Simulation summary

1. calcium magnesium titanium oxide CaMgTi2O6 [R3], neutral V_Ca defect, 40-atom supercell: SCAN calculated largest gap near EF 2.665 eV, calculated energy gap between occupied and unoccupied states 1.046 eV
2. intermetallic HfNbIn [I4mm], neutral V_In defect, 27-atom supercell: r2SCAN+D3(BJ) density of states within about 0.4 eV of the Fermi energy 0.788 states/eV per atom
3. ordered In0.5Ga0.5P0.75Sb0.25 [P3m1]: DFT (r2SCAN) lattice parameter a 4.108 Å, cell length c 13.73 Å
4. platinum germanide Pt2Ge [P31m], Nb_Pt defect (11-fold site), 1/18 substitution: DFT (r2SCAN) (remark: doubtful: it includes the strain energy of another functional's geometry) substitution energy E_sub 0.0 eV
5. LaCoGeN [P4/nmm]: HISS calculated Eg 0.0 eV
6. yttrium(III) telluride (Y2Te3) [Fddd], (001)-oriented surface, 19.3 Å thick layer: HISS calculated Eg 1.7 eV
7. Cs2SnCl2I2 [I4/mmm]: DFT (PBEsol) (remark: doubtful) low-frequency dielectric constant 23
8. TaNbN2 [P3m1], O substituting for N (site 3 of 8), 12.5% O: WC density of states within about 0.4 eV of the Fermi energy 0.276 states/eV per atom
9. NaAgF6 [R-3], neutral F vacancy, 32-atom cell: DFT (PBEsol) M_tot per cell 1 μB, maximum site-projected spin moment 0.344 μB
10. cesium silver selenide CsAg3Se2 [C2/m], (100)-oriented surface, 15.2 Å thick layer: CHGNet 0.3.0 (machine-learned potential) surface energy per unit area 0.1 J m⁻²
11. ruthenium zinc gallium germanide Ru4Zn2GaGe [P4/mmm]: r2SCAN-L density of states within about 0.4 eV of the Fermi energy 1.017 states/eV per atom
12. Cd4Hg3Se3Te4 [Cm]: hybrid DFT (HSE06) calculated largest gap near EF 0.348 eV, calculated energy gap between occupied and unoccupied states 0.348 eV
13. Bi3Sb3S2Te7 [P1], Se_Te defect (site 1 of 7), 1/14 substitution: HSE06+D3(BJ) calculated largest gap near EF 0.775 eV, calculated energy gap between occupied and unoccupied states 0.775 eV
14. yttrium platinum phosphide Y2Pt6P [C2/m], neutral Pt_i defect, 36-atom supercell: HISS density of states within about 0.4 eV of the Fermi energy 0.279 states/eV per atom
15. zirconium disulfide (ZrS2) [R-3m], sheet, 1 ML: r2SCAN+D3(BJ) hole effective mass (harmonic mean over directions) 0.281 mₑ
16. Sc5Ge2Te2 [Cmce], Sn_Ge defect, 1/8 substitution: DFT (r2SCAN) density of states within about 0.4 eV of the Fermi energy 0.791 states/eV per atom